First-principles data

| Formula | Space group | Theory | Result |
|---|---|---|---|
| monoclinic Pt4GaBi5 | C2/m | DFT-r2SCAN | average volume of platinum atoms by Bader partitioning 21.8 Å³; average volume of gallium atoms by Bader partitioning 11.5 Å³; average volume of bismuth atoms by Bader partitioning 29.4 Å³ |
| rhombohedral Ta2CTe2 | R-3m | r2SCAN+rVV10 | average volume of tantalum atoms by Bader partitioning 12.9 Å³; average volume of carbon atoms by Bader partitioning 12.5 Å³; average volume of tellurium atoms by Bader partitioning 31.2 Å³ |
| hexagonal Sm5Ru19P12 | P-62m | DFT-r2SCAN | average volume of samarium atoms by Bader partitioning 16.3 Å³; average volume of ruthenium atoms by Bader partitioning 15.4 Å³; average volume of phosphorus atoms by Bader partitioning 13.7 Å³ |
| rhombohedral Na4Pu3HfTe8 | R-3m | r2SCAN+rVV10 | average volume of sodium atoms by Bader partitioning 10.2 Å³; average volume of plutonium atoms by Bader partitioning 23.5 Å³; average volume of hafnium atoms by Bader partitioning 15.7 Å³; average volume of tellurium atoms by Bader partitioning 47.0 Å³ |
| La4PtCu3 | Pmm2 | DFT-r2SCAN | average volume of lanthanum atoms by Bader partitioning 25.2 Å³; average volume of platinum atoms by Bader partitioning 29.8 Å³; average volume of copper atoms by Bader partitioning 23.7 Å³ |
| LaPt3Al2 | Cmcm | DFT-r2SCAN | average volume of lanthanum atoms by Bader partitioning 21.5 Å³; average volume of platinum atoms by Bader partitioning 26.7 Å³; average volume of aluminum atoms by Bader partitioning 5.8 Å³ |
| monoclinic Hf3Ti2In4 | C2/m | DFT-r2SCAN | average volume of hafnium atoms by Bader partitioning 19.4 Å³; average volume of titanium atoms by Bader partitioning 14.4 Å³; average volume of indium atoms by Bader partitioning 24.7 Å³ |
| trigonal Nb5S8 | P312 | r2SCAN+rVV10 | average volume of niobium atoms by Bader partitioning 13.3 Å³; average volume of sulfur atoms by Bader partitioning 21.8 Å³ |
| orthorhombic Sr3Cu2O5 | Immm | DFT-r2SCAN | average volume of strontium atoms by Bader partitioning 15.9 Å³; average volume of copper atoms by Bader partitioning 12.1 Å³; average volume of oxygen atoms by Bader partitioning 13.5 Å³ |
| monoclinic NiPtSn | P21/m | DFT-r2SCAN | average volume of nickel atoms by Bader partitioning 11.7 Å³; average volume of platinum atoms by Bader partitioning 19.9 Å³; average volume of tin atoms by Bader partitioning 15.3 Å³ |
| monoclinic TlAg2RhCl8 | P2/m | r2SCAN+rVV10 | average volume of thallium atoms by Bader partitioning 19.3 Å³; average volume of silver atoms by Bader partitioning 18.4 Å³; average volume of rhodium atoms by Bader partitioning 13.3 Å³; average volume of chlorine atoms by Bader partitioning 26.3 Å³ |
| CaB2S4 | P21/c | DFT-r2SCAN | average volume of calcium atoms by Bader partitioning 14.3 Å³; average volume of boron atoms by Bader partitioning 3.6 Å³; average volume of sulfur atoms by Bader partitioning 26.0 Å³ |
| orthorhombic SrRhSn4 | Cmcm | DFT-r2SCAN | average volume of strontium atoms by Bader partitioning 19.7 Å³; average volume of rhodium atoms by Bader partitioning 22.0 Å³; average volume of tin atoms by Bader partitioning 27.1 Å³ |
| monoclinic Li5GaS4 | P21/m | DFT-r2SCAN | average volume of lithium atoms by Bader partitioning 3.7 Å³; average volume of gallium atoms by Bader partitioning 12.1 Å³; average volume of sulfur atoms by Bader partitioning 34.3 Å³ |
| monoclinic Sr3CuTa2O9 | C2/m | r2SCAN+U | average volume of strontium atoms by Bader partitioning 16.4 Å³; average volume of copper atoms by Bader partitioning 8.6 Å³; average volume of tantalum atoms by Bader partitioning 8.8 Å³; average volume of oxygen atoms by Bader partitioning 13.2 Å³ |
| orthorhombic BaSrCuGe2Si | Fmmm | DFT-r2SCAN | average volume of barium atoms by Bader partitioning 26.9 Å³; average volume of strontium atoms by Bader partitioning 20.7 Å³; average volume of copper atoms by Bader partitioning 20.0 Å³; average volume of germanium atoms by Bader partitioning 27.9 Å³; average volume of silicon atoms by Bader partitioning 25.8 Å³ |
| tetragonal V4Mo3Al | P4/mmm | DFT-r2SCAN | average volume of vanadium atoms by Bader partitioning 11.3 Å³; average volume of molybdenum atoms by Bader partitioning 18.5 Å³; average volume of aluminum atoms by Bader partitioning 13.7 Å³ |
| tetragonal ordered CaZn2In0.5Al1.5 | P-4m2 | DFT-r2SCAN | average volume of calcium atoms by Bader partitioning 14.8 Å³; average volume of zinc atoms by Bader partitioning 23.9 Å³; average volume of indium atoms by Bader partitioning 25.3 Å³; average volume of aluminum atoms by Bader partitioning 16.7 Å³ |
| Fe4SnP12 | Im-3 | DFT-r2SCAN | average volume of iron atoms by Bader partitioning 10.1 Å³; average volume of tin atoms by Bader partitioning 17.5 Å³; average volume of phosphorus atoms by Bader partitioning 15.2 Å³ |
| hexagonal Pr5CuBi3 | P63/mcm | r2SCAN+rVV10 | average volume of praseodymium atoms by Bader partitioning 24.3 Å³; average volume of copper atoms by Bader partitioning 23.5 Å³; average volume of bismuth atoms by Bader partitioning 40.3 Å³ |
| CaY3Co8P8 | P4/mmm | DFT-r2SCAN | average volume of calcium atoms by Bader partitioning 11.8 Å³; average volume of yttrium atoms by Bader partitioning 13.7 Å³; average volume of cobalt atoms by Bader partitioning 11.4 Å³; average volume of phosphorus atoms by Bader partitioning 16.4 Å³ |
| Ca6In2NSe | Fm-3m | r2SCAN+rVV10 | average volume of calcium atoms by Bader partitioning 16.1 Å³; average volume of indium atoms by Bader partitioning 63.0 Å³; average volume of nitrogen atoms by Bader partitioning 20.2 Å³; average volume of selenium atoms by Bader partitioning 35.7 Å³ |
| cubic Ba2CdPoO6 | Fm-3m | DFT-r2SCAN | average volume of barium atoms by Bader partitioning 23.6 Å³; average volume of cadmium atoms by Bader partitioning 12.9 Å³; average volume of polonium atoms by Bader partitioning 11.2 Å³; average volume of oxygen atoms by Bader partitioning 14.1 Å³ |
| rhombohedral In6GeBr8 | R-3 | r2SCAN+rVV10 | average volume of indium atoms by Bader partitioning 31.2 Å³; average volume of germanium atoms by Bader partitioning 17.0 Å³; average volume of bromine atoms by Bader partitioning 36.1 Å³ |